{"compound": "LuNiSn", "space_group": "Pnma", "method": "r2SCAN", "Lu 5d partial density of states at the Fermi level per eV per Lu atom": 0.50, "Lu 4f partial density of states at the Fermi level per eV per Lu atom": 0.002, "Ni 3d partial density of states at the Fermi level per eV per Ni atom": 0.42, "Sn 5s partial density of states at the Fermi level per eV per Sn atom": 0.019, "Sn 5p partial density of states at the Fermi level per eV per Sn atom": 0.32}
{"compound": "Ga4Pt3TiY2", "space_group": "P-4m2", "method": "r2SCAN", "Y 4d partial density of states at the Fermi level per eV per Y atom": 0.59, "Ti 3d partial density of states at the Fermi level per eV per Ti atom": 1.44, "Pt 5d partial density of states at the Fermi level per eV per Pt atom": 0.34, "Ga 4s partial density of states at the Fermi level per eV per Ga atom": 0.058, "Ga 4p partial density of states at the Fermi level per eV per Ga atom": 0.48}
{"compound": "Ce5CmN6", "space_group": "C2/m", "method": "r2SCAN", "Ce 5d partial density of states at the Fermi level per eV per Ce atom": 0.30, "Ce 4f partial density of states at the Fermi level per eV per Ce atom": 1.70, "Cm-6d N(EF) in states per eV per Cm atom": 0.30, "Cm-5f N(EF) in states per eV per Cm atom": 0.10, "N 2p partial density of states at the Fermi level per eV per N atom": 0.031}
{"compound": "HfMo2Ta", "space_group": "P4/mmm", "method": "r2SCAN", "Hf 5d partial density of states at the Fermi level per eV per Hf atom": 0.83, "Ta 5d partial density of states at the Fermi level per eV per Ta atom": 0.66, "Mo 4d partial density of states at the Fermi level per eV per Mo atom": 1.41}
{"compound": "RhRu3", "space_group": "Pmm2", "method": "r2SCAN", "Ru 4d partial density of states at the Fermi level per eV per Ru atom": 0.86, "Rh 4d partial density of states at the Fermi level per eV per Rh atom": 0.67}
{"compound": "MgIn9Ga2", "space_group": "P4/mmm", "method": "r2SCAN", "In 5s partial density of states at the Fermi level per eV per In atom": 0.12, "In 5p partial density of states at the Fermi level per eV per In atom": 0.26, "Ga 4s partial density of states at the Fermi level per eV per Ga atom": 0.11, "Ga 4p partial density of states at the Fermi level per eV per Ga atom": 0.27}
{"compound": "Au3Ga2In", "space_group": "P2_1/m", "method": "r2SCAN", "Au 5d partial density of states at the Fermi level per eV per Au atom": 0.083, "In 5s partial density of states at the Fermi level per eV per In atom": 0.13, "In 5p partial density of states at the Fermi level per eV per In atom": 0.29, "Ga 4s partial density of states at the Fermi level per eV per Ga atom": 0.092, "Ga 4p partial density of states at the Fermi level per eV per Ga atom": 0.37}
{"compound": "Ir2Mg3Ni", "space_group": "Cmmm", "method": "r2SCAN", "Ni 3d partial density of states at the Fermi level per eV per Ni atom": 0.50, "Ir 5d partial density of states at the Fermi level per eV per Ir atom": 0.39}
{"compound": "AlHfNi4", "space_group": "F-43m", "method": "r2SCAN", "Hf 5d partial density of states at the Fermi level per eV per Hf atom": 0.33, "Ni 3d partial density of states at the Fermi level per eV per Ni atom": 0.56, "Al 3p partial density of states at the Fermi level per eV per Al atom": 0.46}
{"compound": "MoMn2Co", "space_group": "Fm-3m", "method": "r2SCAN", "Mo 4d partial density of states at the Fermi level per eV per Mo atom": 0.53, "Mn 3d partial density of states at the Fermi level per eV per Mn atom": 0.24, "Co 3d partial density of states at the Fermi level per eV per Co atom": 0.29}
{"compound": "CuIrO4Zn", "space_group": "Imma", "method": "r2SCAN+U", "Cu 3d partial density of states at the Fermi level per eV per Cu atom": 0.018, "Zn 3d partial density of states at the Fermi level per eV per Zn atom": 0.005, "Ir 5d partial density of states at the Fermi level per eV per Ir atom": 0.39, "O 2p partial density of states at the Fermi level per eV per O atom": 0.054}
{"compound": "Nb14VW", "space_group": "P4/mmm", "method": "r2SCAN", "Nb 4d partial density of states at the Fermi level per eV per Nb atom": 0.99, "V 3d partial density of states at the Fermi level per eV per V atom": 0.92, "W 5d partial density of states at the Fermi level per eV per W atom": 0.79}
{"compound": "MnTa8", "space_group": "I4/mmm", "method": "r2SCAN", "Ta 5d partial density of states at the Fermi level per eV per Ta atom": 0.90, "Mn 3d partial density of states at the Fermi level per eV per Mn atom": 1.13}
{"compound": "Ga2InLa2", "space_group": "C2/m", "method": "r2SCAN", "La 5d partial density of states at the Fermi level per eV per La atom": 0.55, "La 4f partial density of states at the Fermi level per eV per La atom": 0.052, "In 5s partial density of states at the Fermi level per eV per In atom": 0.017, "In 5p partial density of states at the Fermi level per eV per In atom": 0.15, "Ga 4s partial density of states at the Fermi level per eV per Ga atom": 0.028, "Ga 4p partial density of states at the Fermi level per eV per Ga atom": 0.16}
{"compound": "GaGe2Ta5", "space_group": "I4/mcm", "method": "r2SCAN", "Ta 5d partial density of states at the Fermi level per eV per Ta atom": 0.23, "Ga 4s partial density of states at the Fermi level per eV per Ga atom": 0.002, "Ga 4p partial density of states at the Fermi level per eV per Ga atom": 0.029, "Ge 4s partial density of states at the Fermi level per eV per Ge atom": 0.002, "Ge 4p partial density of states at the Fermi level per eV per Ge atom": 0.047}
{"compound": "AlHf4P", "space_group": "P4/mcc", "method": "r2SCAN", "Hf 5d partial density of states at the Fermi level per eV per Hf atom": 0.46, "Al 3p partial density of states at the Fermi level per eV per Al atom": 0.21, "P 3p partial density of states at the Fermi level per eV per P atom": 0.068}
{"compound": "Co4Mn3Sb", "space_group": "I4/mmm", "method": "r2SCAN", "Mn 3d partial density of states at the Fermi level per eV per Mn atom": 0.41, "Co 3d partial density of states at the Fermi level per eV per Co atom": 0.38, "Sb 5s partial density of states at the Fermi level per eV per Sb atom": 0.039, "Sb 5p partial density of states at the Fermi level per eV per Sb atom": 0.11}
{"compound": "YPdPtIn", "space_group": "P-6m2", "method": "r2SCAN", "Y 4d partial density of states at the Fermi level per eV per Y atom": 0.68, "Pd 4d partial density of states at the Fermi level per eV per Pd atom": 0.17, "Pt 5d partial density of states at the Fermi level per eV per Pt atom": 0.23, "In 5s partial density of states at the Fermi level per eV per In atom": 0.047, "In 5p partial density of states at the Fermi level per eV per In atom": 0.83}
{"compound": "BiDy", "space_group": "Fm-3m", "method": "r2SCAN+rVV10", "Dy 5d partial density of states at the Fermi level per eV per Dy atom": 0.14, "Bi 6s partial density of states at the Fermi level per eV per Bi atom": 0.001, "Bi 6p partial density of states at the Fermi level per eV per Bi atom": 0.084}
{"compound": "La2Co2Ni", "space_group": "C2/m", "method": "r2SCAN", "La 5d partial density of states at the Fermi level per eV per La atom": 0.54, "La 4f partial density of states at the Fermi level per eV per La atom": 0.077, "Co 3d partial density of states at the Fermi level per eV per Co atom": 0.51, "Ni 3d partial density of states at the Fermi level per eV per Ni atom": 0.48}
{"compound": "AsScY", "space_group": "I4/mmm", "method": "r2SCAN", "Y 4d partial density of states at the Fermi level per eV per Y atom": 1.20, "Sc 3d partial density of states at the Fermi level per eV per Sc atom": 1.12, "As 4s partial density of states at the Fermi level per eV per As atom": 0.009, "As 4p partial density of states at the Fermi level per eV per As atom": 0.063}
{"compound": "BaLaSe2", "space_group": "P6_3/mmc", "method": "r2SCAN+rVV10", "Ba 5d partial density of states at the Fermi level per eV per Ba atom": 0.62, "La 5d partial density of states at the Fermi level per eV per La atom": 0.97, "La 4f partial density of states at the Fermi level per eV per La atom": 0.16, "Se 4p partial density of states at the Fermi level per eV per Se atom": 0.059}
{"compound": "As3Ni2", "space_group": "R-3c", "method": "r2SCAN", "Ni 3d partial density of states at the Fermi level per eV per Ni atom": 0.48, "As 4s partial density of states at the Fermi level per eV per As atom": 0.063, "As 4p partial density of states at the Fermi level per eV per As atom": 0.36}
{"compound": "IrNiPt6", "space_group": "I4/mmm", "method": "r2SCAN", "Ni 3d partial density of states at the Fermi level per eV per Ni atom": 1.94, "Ir 5d partial density of states at the Fermi level per eV per Ir atom": 1.24, "Pt 5d partial density of states at the Fermi level per eV per Pt atom": 0.87}
{"compound": "AgCa6In2", "space_group": "P-3m1", "method": "r2SCAN", "Ca 3d partial density of states at the Fermi level per eV per Ca atom": 0.15, "Ag 4d partial density of states at the Fermi level per eV per Ag atom": 0.007, "In 5s partial density of states at the Fermi level per eV per In atom": 0.004, "In 5p partial density of states at the Fermi level per eV per In atom": 0.085}
{"compound": "Ba2CuIr3O12", "space_group": "P-1", "method": "r2SCAN+U", "Ba 5d partial density of states at the Fermi level per eV per Ba atom": 0.053, "Cu 3d partial density of states at the Fermi level per eV per Cu atom": 0.10, "Ir 5d partial density of states at the Fermi level per eV per Ir atom": 0.80, "O 2p partial density of states at the Fermi level per eV per O atom": 0.23}
{"compound": "Ru3S2Sn2", "space_group": "R-3m", "method": "r2SCAN", "Ru 4d partial density of states at the Fermi level per eV per Ru atom": 0.61, "Sn 5s partial density of states at the Fermi level per eV per Sn atom": 0.022, "Sn 5p partial density of states at the Fermi level per eV per Sn atom": 0.13, "S 3p partial density of states at the Fermi level per eV per S atom": 0.17}
{"compound": "NpRh3", "space_group": "Pm-3m", "method": "r2SCAN", "Np 6d partial density of states at the Fermi level per eV per Np atom": 0.37, "Np 5f partial density of states at the Fermi level per eV per Np atom": 1.12, "Rh 4d partial density of states at the Fermi level per eV per Rh atom": 0.81}
{"compound": "Mo6Nb2W", "space_group": "C2/m", "method": "r2SCAN", "Nb 4d partial density of states at the Fermi level per eV per Nb atom": 0.43, "W 5d partial density of states at the Fermi level per eV per W atom": 0.32, "Mo 4d partial density of states at the Fermi level per eV per Mo atom": 0.40}
{"compound": "BLu5Si3", "space_group": "P6_3/mcm", "method": "r2SCAN", "Lu 5d partial density of states at the Fermi level per eV per Lu atom": 0.75, "Lu 4f partial density of states at the Fermi level per eV per Lu atom": 0.007, "Si 3p partial density of states at the Fermi level per eV per Si atom": 0.35, "B 2p partial density of states at the Fermi level per eV per B atom": 0.94}
{"compound": "Bi4La3Pd3", "space_group": "I-43d", "method": "r2SCAN+rVV10", "La 5d partial density of states at the Fermi level per eV per La atom": 0.70, "La 4f partial density of states at the Fermi level per eV per La atom": 0.10, "Pd 4d partial density of states at the Fermi level per eV per Pd atom": 0.34, "Bi 6s partial density of states at the Fermi level per eV per Bi atom": 0.019, "Bi 6p partial density of states at the Fermi level per eV per Bi atom": 0.76}
{"compound": "Ga2Ir4MgNi", "space_group": "P4/mmm", "method": "r2SCAN", "Ni 3d partial density of states at the Fermi level per eV per Ni atom": 0.74, "Ir 5d partial density of states at the Fermi level per eV per Ir atom": 0.34, "Ga 4s partial density of states at the Fermi level per eV per Ga atom": 0.018, "Ga 4p partial density of states at the Fermi level per eV per Ga atom": 0.098}